DFT results

calcium zirconate in Cm, monoclinic
functional: r2SCAN
shortest bond length from Zr to its first coordination sphere: 1.950 Å
d_max from Zr to its first coordination shell: 2.309 Å

Mg5Zn2O7 in C2/m, monoclinic, uniaxial strain ε = +4.5% along [010]
functional: r²SCAN+D4
electron band mass: 0.33 mₑ